Simulation summary

CdZn2S2Te [P3m1] | WC (remark: doubtful: it includes the strain energy of another functional's geometry) | enthalpy of formation: -0.53 eV/atom
Ca3Zn2Ga [P-3m1] | WC (remark: doubtful: it includes the strain energy of another functional's geometry) | enthalpy of formation: -0.30 eV/atom
TaTcIrAl [F-43m] | PBEsol | enthalpy of formation: -0.70 eV/atom
CsTlK2S2 [Pmn21] | SevenNet-l3i5 (machine-learned potential) | enthalpy of formation: -0.92 eV/atom
YGa3Al2 [P-3m1] | r²SCAN+SOC (remark: doubtful: it includes the strain energy of another functional's geometry) | enthalpy of formation: -0.34 eV/atom
Ba2Pt2Al3 [C2/m] | PBEsol | enthalpy of formation: -0.76 eV/atom
CeNiSi4 [Cmcm] | PBEsol | enthalpy of formation: -0.52 eV/atom
NbVS5 [P21/m] | PET-OMat-S (machine-learned potential) (remark: doubtful: it includes the strain energy of another functional's geometry) | enthalpy of formation: -0.82 eV/atom